DFT results

Compound, Theory, Remark, k_terrace per path for hopping (T = 25 °C) [s⁻¹], k_terrace per path for hopping (T = 100 °C) [s⁻¹], k_terrace per path for hopping (T = 250 °C) [s⁻¹], k_terrace per path for hopping (T = 400 °C) [s⁻¹]
single Pt adatom at a close-packed step of Mo(110), transition-state theory on RPBE with r²SCAN+rVV10's prefactor, the same calculation in r2SCAN+rVV10 missed its lab check on barriers, 1200, 74000, 8.2e+06, 1.1e+08
lone Ru adatom at a square-microfaceted A step on Co(0001), transition-state theory on r²SCAN+rVV10 with RPBE's prefactor, "this method missed its lab check on barriers; only a scale, as the barrier is under 3 kT", 5.4e+11, 6.9e+11, 9.3e+11, 1.1e+12
"Pt/Cu(111) (single adatom, B step, triangular microfacet)", transition-state theory on PBEsol with r²SCAN+rVV10's prefactor, "the same calculation in r2SCAN+rVV10 missed its lab check on barriers; the adatom is metastable, as it's lower once it enters or rearranges the surface; only a scale, as the barrier is under 3 kT", 2.4e+11, 3.3e+11, 4.9e+11, 6e+11
"lone Ru adatom at an A step (square microfacet) of Ru(0001), with Sb at every third step-edge site", transition-state theory on r²SCAN+rVV10 with PBEsol's prefactor, "this method missed its lab check on barriers; the adatom is metastable, as it's lower once it enters or rearranges the surface; the program warned about an electronic state; functionals disagree on its spin; the slab's magnetism may be an artefact; the added element's arrangement is assumed", 42000, 1.6e+06, 1e+08, 1e+09
lone Ir adatom at a square-microfaceted A step on Rh(111), transition-state theory on r²SCAN+rVV10 with PBEsol's prefactor, "this method missed its lab check on barriers; the adatom is metastable, as it's lower once it enters or rearranges the surface; the slab's magnetism may be an artefact", 2.6e+08, 1.6e+09, 1.3e+10, 4.1e+10
lone iridium adatom at an A step on Ir(111) whose edge has tantalum in every second site, transition-state theory on r²SCAN+rVV10, this method missed its lab check on barriers; the added element's arrangement is assumed, 37000, 1.4e+06, 8.4e+07, 8.2e+08